Calculated properties

| Crystal | System | Method | Remark | Result |
|---|---|---|---|---|
| CH3C* -> CH3* + C* at the Si-terminated tetragonal WSi2 (112) surface | - | r2SCAN+rVV10//rev-vdW-DF2 | not checked against measurements; the surface itself rearranges | reaction energy (each species adsorbed separately) 0.34 eV |
| the reaction AlH2Cl* → AlH2* + Cl* on Al/Rh-terminated RhAl(110) | - | RPBE//rev-vdW-DF2 | this method puts whole depositions too far uphill | reaction energy (each species adsorbed separately) 0.82 eV |
| bare W(110) | reaction RuCpEt(CO)2 → Ru(C5H5)(CO)2* + Et* (RuCpEt(CO)2 = dicarbonyl(cyclopentadienyl)(ethyl)ruthenium), 1.13 nm² cell | RPBE//r2SCAN+rVV10 | not checked against measurements | reaction energy (from the separated reactants to the adsorbed products, with the surface annealed) -2.52 eV |
| the reaction CH3CH(CH3)NCHCNC(CH3)CH3* → CH3CH(CH3)NCHCNC(CH2)CH3* + H* on Si-terminated NiSi2(111) | - | rev-vdW-DF2 | not checked against measurements | reaction energy (each species adsorbed separately) -0.10 eV |